First-principles data

* reaction Ru(Cp)* + H* → Ru* + CpH* on Al/Ru-terminated RuAl(110): harmonic transition-state theory on optB88-vdW//rev-vdW-DF2 (remark: the same calculation in rev-vdW-DF2 missed its lab check on barriers; only an estimate, as no saddle converged) log10 k_fwd (s⁻¹ per site, unit coverages) at 200 °C -13.4, log10 k_fwd (s⁻¹ per site, unit coverages) at 300 °C -8.9, log10 k_fwd (s⁻¹ per site, unit coverages) at 400 °C -5.8, log10 of the reverse rate constant in s⁻¹ at 300 °C, per site at unit coverages 3.5
* CH3CH2CH2CH* dissociating to CH3CH2CH2C* + H* on Al/Cu-terminated θ-CuAl2(101): harmonic transition-state theory on r²SCAN+rVV10//rev-vdW-DF2 (remark: the same calculation in rev-vdW-DF2 missed its lab check on barriers) lg(k_fwd/s⁻¹) at 200 °C 2.5, lg(k_fwd/s⁻¹) at 300 °C 4.3, lg(k_fwd/s⁻¹) at 400 °C 5.6, log10 of the reverse rate constant in s⁻¹ at 300 °C, per site at unit coverages 6.4
* the reaction Al(CH3)2Cl* → Al(CH3)2* + Cl* on Al/Ir-terminated IrAl(110) precovered with 2.9 PF3 per nm², 1.02 nm² cell: harmonic transition-state theory on r²SCAN+rVV10//rev-vdW-DF2 (remark: the same calculation in rev-vdW-DF2 missed its lab check on clean surfaces' barriers; a bond is so stretched that an adsorbate may be little more than its pieces; it may split as it lands; no saddle was found on the path; may be too fast, as any rise to the separated fragments isn't counted) lg(k_fwd/s⁻¹) at 200 °C 8.6, lg(k_fwd/s⁻¹) at 300 °C 9.5, lg(k_fwd/s⁻¹) at 400 °C 10.2
* CCO(ads) → C2(ads) + O(ads) on Rh(111) at a CHC precoverage of 3.0 nm⁻², cell cross-section 1.01 nm^2: harmonic transition-state theory on optB88-vdW//rev-vdW-DF2 (remark: the same calculation in rev-vdW-DF2 missed its lab check on clean surfaces' barriers) lg(k_fwd/s⁻¹) at 200 °C -16.7, lg(k_fwd/s⁻¹) at 300 °C -11.6, lg(k_fwd/s⁻¹) at 400 °C -8.0, log10 of the reverse rate constant in s⁻¹ at 300 °C, per site at unit coverages -0.3